{"formula": "monoclinic Y₃Pt₄Ge₆", "sg": "#11", "xc": "r²SCAN", "ratio of the second-greatest to the greatest of the three principal plasma energies": 0.66, "share of sunlight that a flat surface absorbs [%]": 46, "transmittance of daylight through a film 10 nm thick [%]": 30, "plasmonic quality −ε1/ε2 at 633 nm": 0.00, "reflectance at 633 nm [%]": 47, "contrast of the reflectance between polarisations at 633 nm [points]": 10}
{"formula": "orthorhombic Pt₃ZnB(130) surface", "sg": "#63", "xc": "r²SCAN", "surface energy [J/m2]": 1.25}
{"formula": "hexagonal Mn₆Si₂B", "sg": "#189", "xc": "r²SCAN", "volume [Å³/atom]": 11.9}
{"formula": "Sc4BS3", "sg": "R-3m", "case": "(01-15) surface", "xc": "LDA", "surface energy [J/m2]": 0.79}
{"formula": "tetragonal InSn₂Br₅(100) surface", "sg": "#140", "xc": "r2SCAN+rVV10", "surface energy [J/m2]": 0.25}
{"formula": "tetragonal Hf₄PdAg", "sg": "#123", "xc": "r2SCAN, from the Fermi surface", "mean plasma frequency [eV]": 3.72}
{"formula": "rhombohedral Sr₄PdO₆", "sg": "#167", "xc": "derived from AMSET without the carriers' screening of phonons (r2SCAN's bands fitted to HSE06's, with spin-orbit coupling), and from the phonons' Boltzmann equation (r2SCAN)", "peak figure of merit with holes at 900 K for the lattice scaled from 300 K": 0.074}
{"formula": "rhombohedral ZnInAsTe", "sg": "#160", "xc": "HSE06", "theoretical least direct gap [eV]": 1.02, "theoretical band gap with spin-orbit coupling [eV]": 0.81}
{"formula": "monoclinic Be₂Sn₂As₃P", "sg": "#5", "xc": "HSE06", "theoretical band gap [eV]": 1.37}
{"formula": "orthorhombic Co₂NiGe₂", "sg": "#51", "xc": "r²SCAN", "shear modulus [GPa]": 98, "Young's modulus [GPa]": 251}
{"formula": "wurtzite-derived Mg2SbN3", "sg": "Cmc21", "xc": "r²SCAN", "lattice thermal conductivity in its best direction at 300 K by the Boltzmann equation in r2SCAN [W/(m K)]": 47.84}
{"formula": "wurtzite magnesium selenide(112̄0) surface", "xc": "r²SCAN", "surface energy [J/m2]": 0.51}
{"formula": "EuGd2Se4", "sg": "I-42d", "xc": "r²SCAN", "remark": "the magnetic order is undecided", "largest atomic moment [μB]": 7.00, "magnetisation [T]": 0.00, "lead of parallel spins over the best other order [meV per magnetic atom]": -4}
{"formula": "monoclinic Fe₅Pd₇", "sg": "#12", "xc": "PBEsol, Reuss's bound at 300 K", "Reuss bulk modulus at 300 K by PBEsol [GPa]": 182.5}
{"formula": "triclinic RaV₁₃O₁₈", "sg": "#1", "xc": "r2SCAN+U", "formation energy [eV/atom]": -2.47}
{"formula": "Fe3Ni13", "sg": "P-6m2", "case": "(0001) surface", "xc": "r²SCAN", "surface energy [J/m2]": 2.12}
{"formula": "rhombohedral copper chromium diselenide", "sg": "#160", "xc": "r²SCAN", "formation energy [eV/atom]": -0.58}
{"formula": "CaFe2O4-type strontium indate", "xc": "Boltzmann equation in r2SCAN", "share of the lattice thermal conductivity that is tunnelling between modes at 300 K by the Boltzmann equation in r2SCAN [%]": 6.05, "ratio of the lattice thermal conductivity in r2SCAN at 300 K in the best direction to that in the worst": 2.02, "lattice thermal conductivity in r2SCAN at 300 K in the worst direction [W/(m K)]": 5.20, "mean width of the phonons, as a share of their frequency, in r2SCAN at 300 K [%]": 2.1, "mean lattice thermal conductivity at 300 K by the Boltzmann equation in r2SCAN [W/(m K)]": 7.11}
{"formula": "orthorhombic ZrRhCu₂(010) surface", "sg": "#59", "xc": "r2SCAN+rVV10", "work function [eV]": 4.49}
{"formula": "monoclinic La₃SbN₂", "sg": "#11", "case": "temperature: 300", "xc": "derived from AMSET without the carriers' screening of phonons (r2SCAN's bands fitted to HSE06's, with spin-orbit coupling), and from the phonons' Boltzmann equation (r2SCAN)", "peak figure of merit with electrons at 600 K for the lattice scaled from 300 K": 0.34}
{"formula": "tetragonal HfTi₃Sn₄O₁₂", "sg": "#107", "xc": "HSE06", "formation energy [eV/atom]": -2.36}
{"formula": "orthorhombic Cd₂ZnTe₂S(310) surface", "sg": "#36", "xc": "r2SCAN+rVV10", "surface energy [J/m2]": 0.40}
{"formula": "monoclinic rubidium tellurite", "sg": "#12", "xc": "r2SCAN+rVV10", "net magnetic moment [μB/atom]": 0.00}
{"formula": "pyrochlore samarium dititanate", "xc": "HSE06", "remark": "4f levels left out", "theoretical band gap [eV]": 4.53, "experimental value": "optical gap 3.8 eV (pyrochlore, powder, 298 K, direct, UV-visible absorption Tauc plot)"}
{"formula": "orthorhombic zinc monoarsenide", "xc": "r²SCAN", "remark": "without LO-TO splitting", "highest zone-center phonon frequency [cm-1]": 260}
{"formula": "orthorhombic Tb₄Zn₃Al", "sg": "#47", "xc": "r²SCAN", "volume [Å³/atom]": 22.9}
{"formula": "HfTaC2", "sg": "R-3m", "xc": "r2SCAN with the coupling to phonons", "Sommerfeld coefficient γ in r2SCAN [mJ/(mol K²)]": 3.95}
{"formula": "tetragonal Cu₂MgSnTe₄", "sg": "#121", "xc": "HSE06", "theoretical least direct gap [eV]": 0.93}
{"formula": "monoclinic magnesium pyrovanadate", "sg": "#15", "xc": "G₀W₀@r2SCAN", "theoretical least direct gap by G0W0 with spin-orbit coupling [eV]": 6.01, "theoretical excess of the least direct gap over the band gap by G0W0 with spin-orbit coupling [eV]": 0.15}
{"formula": "orthorhombic Tl₂Cu₂SnTe₄(010) surface", "sg": "#42", "xc": "r²SCAN", "remark": "may be polar", "surface energy [J/m2]": 0.32}
{"formula": "BaZnO2", "sg": "P3121", "xc": "r2SCAN+rVV10", "bulk modulus [GPa]": 96}
{"formula": "tetragonal Ti₂V₂Ni", "sg": "#139", "xc": "r²SCAN", "density [g/cm³]": 6.12, "energy above competing phases [meV/atom]": -3, "cohesive energy [eV/atom]": 4.85, "states at Fermi level [per eV per atom]": 1.04}